PBE0-D3(BJ)/SMD//B3LYP-D4 run on the aqueous cleavage of the Sn-O bond of Sn(OH)3-OSn(OH)2CH3 (a cluster model of a tin-oxo resist) by H3PO4, 3 further explicit waters, etchant at 1 mol/L, a path on which the metal first binds the new group (remark: this method missed its lab check; includes the metal's uptake of water; the metal may hold too few waters; forms with a further bridge, which can be much lower, were left out) finished: reactant-complex free energy at 25 °C, referenced to the free reactants = -55.7 kJ mol⁻¹, relative Gibbs energy of the post-reaction complex (25 °C, separated reactants as zero) = -70.1 kJ mol⁻¹
PBEsol on r2SCAN+rVV10 geometries run on free-standing HfO2 slab (parent phase: tetragonal P42/nmc, orientation: (112), cation layers: 8), indexed using lattice constants 3.6 × 3.6 × 5.2 Å, double-sided O adsorption as peroxo species, +1 O per face per lateral cell of 36 Å² (remark: not checked against measurements; the bare film is only metastable) finished: reaction energy per O added to the bare film as a peroxide from O2 (negative if favourable) = -0.694 eV
r2SCAN meta-GGA run on tantalum phosphide (TaP) (No. 109), free-standing (001) slab, 1.14 nm thick,, non-symmetric slab, 8 layers of atoms, tantalum-terminated upper face decorated with ordered hydrogen adatoms at an areal density of 9 nm⁻² (remark: this method missed its lab check on elements' work functions) finished: (Φ_top + Φ_bottom)/2 = 5.34 eV
HISS run on an O vacancy with added NH near the interface of amorphous Al2O3 on monolayer MoS2, 1.5 Å into the amorphous Al2O3 from interface 1 (remark: one site in one model; includes a wider rearrangement of the stack; a lower structure may be missing; not checked against measurements) finished: passivation reaction energy (negative if exothermic) exchanging atoms with N2 molecules and H2 molecules (Fermi level at mid-gap of monolayer MoS2) = 0.32 eV, passivation reaction energy (negative if exothermic) from NH3, releasing H2 (Fermi level at mid-gap of monolayer MoS2) = 1.55 eV
r2SCAN+rVV10 run on C diffusion along the coincidence interface of Rh(111) with two sheets of graphene, 13:16 surface unit cell match, twist angle 13.9°, graphene strain -1.6% and -1.6% (remark: the same calculation in r2SCAN missed its lab check; an idealized interface) finished: relative energy of substitutional C, referenced to the most stable C state there = 1.00 eV, relative stability of the C interstitial (energy above the lowest-energy C state there) = 0.00 eV
r2SCAN meta-GGA run on interstitial hydrogen near the HfO2/Ge(001) heterointerface, 0.4 Å into the Ge from interface 2, the lower (001) face of Ge against HfO2, bonded to 1 O at charge +1, bonded to 1 O at charge -1 (remark: one site in one model; one charge is only metastable; includes a wider rearrangement of the stack; the H stays a proton, with its electrons on the stack's own atoms; its depth differs with its charge; the same calculation in HSE06 missed its lab check) finished: +1/-1 trap level above the germanium valence band edge = 0.78 eV
r2SCAN meta-GGA run on zirconium nitride (ZrN) (No. 225), constant hydrostatic P = 8 GPa, tension ∥ [100], other σij relaxed, σ and ε referenced to the state under P alone (remark: past the first instability in r2SCAN) finished: tensile Cauchy stress σ at a strain of 10% = 34.3 GPa, tensile Cauchy stress σ at a strain of 12.5% = 36.1 GPa, tensile Cauchy stress σ at a strain of 13.4% = 36.2 GPa, tensile Cauchy stress σ at a strain of 15% = 35.8 GPa, tensile Cauchy stress σ at a strain of 17.5% = 35.2 GPa
DFT (PBEsol) run on Q³ α-cristobalite SiO2(101) surface (4.9 SiOH nm⁻²), band of the O-H stretch of hydrogen-bonded OH bonded to Si (the higher in wavenumber of 2 such; one mode per cell) at the reacting site after the step Hf-O-H* + ZnEt2 → Hf-O-ZnEt* + C2H6 (earlier: HfCl4 binds at O-H and loses Cl as HCl, then H2O replaces the grafted group's Cl with OH, releasing HCl (three times)), 1.6 nm² supercell (remark: not checked against measurements; another conformer than in r2SCAN+rVV10; the product may have lower forms) finished: IR band intensity per simulation cell (electric field along the surface normal) = 260 km/mol
ωB97M-V/C-PCM//B3LYP-D4 run on H3PO4 etching of the Sn-O bond of the Sn(OH)3-OIn(OH)2(H2O) cluster (model of an In, Ga, Zn or Sn oxide, e.g. IGZO or ITO) in water, 3 added explicit waters, c(etchant) = 1 mol/L, via initial addition of the new group to the metal (remark: this method missed its lab check; the change with temperature is unreliable; the metal has fewer neighbors than in many solids, so may react far more easily than its film; the metal may hold too few waters; ωB97M-V's barriers on metals are below measured ones; forms with a further bridge, which can be much lower, were left out) finished: log10(k_Eyring/s⁻¹) per bond at 80 °C with 1 mol/L etchant = 1.8, log10(k_Eyring/s⁻¹) per bond at 160 °C with 1 mol/L etchant = 3.7
r2SCAN with a full core hole run on amorphous In-Ga-Zn-O (In:Ga:Zn = 1:3:6), O atom (neighbours Zn at 1.94 Å (which has 3 O), Ga at 1.94 Å (4 O), Ga at 1.97 Å (4 O), Zn at 2.37 Å (4 O); 2.0 Å from the defect) at an O vacancy (charge +2; the missing O was bonded to 2 Ga and 1 Zn; nearest metals Ga at 1.6 Å, Ga at 2.0 Å, Zn at 2.4 Å, Ga at 3.3 Å and Zn at 3.3 Å) (remark: such values missed their lab check; a learned potential made the glass; includes a lasting rearrangement of the glass) finished: O K-edge XANES onset shift (same atom, with defect minus without) = 0.13 eV, O K-edge absorption centroid shift relative to the same atom without the defect = -0.78 eV
rev-vdW-DF2 run on OH-terminated α-Al2O3(0001) with 15.3 bridging OH nm⁻², band of the antisymmetric Ru-C stretch of C bonded to O and Ru (mixed with the skeletal bend at C bonded to three C and Ru; the higher in wavenumber of 2 such; one mode per cell) at the reacting site after the step Ru(dmbd)(CO)3 → Ru(dmbd)(CO)2* + CO (dmbd = 2,3-dimethylbutadiene), 1.4 nm² supercell (remark: the product may have lower forms) finished: average bond length for the stretching mode = 1.884 Å
HISS run on beta-Si3N4 (P63/m), B on Si's site next to C on N's site, on the N site with 3 Si neighbours at a mean 1.73 Å, net spin 0 μB at charge +2 and 1 μB at charge +1 finished: configuration coordinate displacement ΔQ for the +2/+1 transition = 3.87 amu^½ Å, maximum atomic displacement between charge states +2 and +1 = 0.57 Å